Calculated properties

compound  case  theory  remark  reaction energy (each species adsorbed separately) [eV]
bond scission SiH3Cl* → SiH3* + Cl* on Ru/Si-terminated CsCl-structure RuSi(110) bearing 6.2 coadsorbed CO per nm²  A = 0.97 nm²  r2SCAN+rVV10//rev-vdW-DF2  not checked against measurements; it may split as it lands; the surface itself rearranges  0.06
reaction Mo(C6H6)2* + O* → Mo(C6H6)* + cyclo[CH(O)CHCHCHCHCH]* on Mo(321)  -  optB88-vdW//rev-vdW-DF2  this method puts whole depositions too far uphill; an adsorbate's ring lies on the surface, and has nearly left its metal  0.90